{"formula": "Sc3VFe5", "sg": "R-3m", "xc": "r2SCAN meta-GGA", "net magnetic moment [μB/atom]": 0.68}
{"formula": "LaMnHfO5", "sg": "P31m", "xc": "r2SCAN+U", "net magnetic moment [μB/atom]": 0.00}
{"formula": "Co2Sb2O5", "sg": "P-1", "xc": "r2SCAN+U+rVV10", "remark": "the magnetic order is undecided", "net magnetic moment [μB/atom]": 0.08}
{"formula": "SrBiCoSbO6", "sg": "P-1", "xc": "r2SCAN+U", "net magnetic moment [μB/atom]": 0.00}
{"formula": "YVCo3", "sg": "P4/nmm", "xc": "r2SCAN meta-GGA", "net magnetic moment [μB/atom]": 0.94}
{"formula": "Ti3TaC", "sg": "C2/m", "xc": "r2SCAN meta-GGA", "net magnetic moment [μB/atom]": 0.00}
{"formula": "Fe2OF4", "sg": "Amm2", "xc": "r2SCAN+U", "net magnetic moment [μB/atom]": 0.00}
{"formula": "Al3RhO6", "sg": "R3", "xc": "r2SCAN meta-GGA", "net magnetic moment [μB/atom]": 0.00}
{"formula": "La2FeTe4", "sg": "P21/m", "xc": "r2SCAN meta-GGA", "remark": "the magnetic order is undecided", "net magnetic moment [μB/atom]": 0.42}
{"formula": "Th2GaP", "sg": "Cmcm", "xc": "r2SCAN meta-GGA", "net magnetic moment [μB/atom]": 0.00}
{"formula": "SrBi2NiSe5", "sg": "P21/m", "xc": "r2SCAN meta-GGA", "remark": "the magnetic order is undecided", "net magnetic moment [μB/atom]": 0.00}
{"formula": "ScGeBO5", "sg": "P212121", "xc": "r2SCAN meta-GGA", "net magnetic moment [μB/atom]": 0.00}
{"formula": "CoFeIn2AlO7", "sg": "P63mc", "xc": "r2SCAN+U", "net magnetic moment [μB/atom]": 0.00}
{"formula": "Ag4CdFe2TiO8", "sg": "C2/m", "xc": "r2SCAN meta-GGA", "net magnetic moment [μB/atom]": 0.00}
{"formula": "copper(I) hexafluoroarsenate", "sg": "R-3", "xc": "r2SCAN meta-GGA", "net magnetic moment [μB/atom]": 0.00}
{"formula": "Ti2WO7", "sg": "P21", "xc": "r2SCAN+rVV10", "net magnetic moment [μB/atom]": 0.00}